First-principles data

DFT-PBEsol gives the band of the rock of SiH3 bonded to O (2 modes per cell) at the reacting site after the step Hf-O-H* + SiH3(NiPr2) → Hf-O-SiH3* + HNiPr2 (earlier: HfCl4 binds at O-H and loses Cl as HCl, then H2O replaces the grafted group's Cl with OH, releasing HCl (three times)) on α-cristobalite SiO2(101) with 4.9 single silanols per nm² (1.6 nm² cell) (remark: not checked against measurements; the product may have lower forms) an infrared intensity (per cell, field normal to the surface) of 13 km/mol.

r²SCAN+rVV10 gives the band of the Mo-Cl stretch of Cl bonded to Mo (mixed with the wag of NH2 bonded to Si; 2 modes per cell) at the reacting site after the step N-H* + MoO2Cl2 → N-MoO2Cl* + HCl on NH2/H-terminated Si(100)-(2×1) (one of each per dimer, all NH2 on the same side of the dimer row) (in-plane cell area of 1.2 nm²) (remark: not checked against measurements; this method's intensities are noisy on Si and Ge, and weak ones by twofold or more; the product may have lower forms) an infrared intensity (per cell, field normal to the surface) of 22 km/mol.